Q: What does r2SCAN+rVV10 on rescaled r2SCAN geometries give for I trapped at a vacancy in Mo (space group Im-3m) (remark: not checked against measurements; the small cell strains the interstitial, raising its energy)?
A: The log10 of the vacancies per host atom needed to trap half of the I (100 °C) is -145.9, the log10 of the vacancies per host atom needed to trap half of the I (400 °C) is -80.6 and the log10 of the vacancies per host atom needed to trap half of the I (800 °C) is -50.3.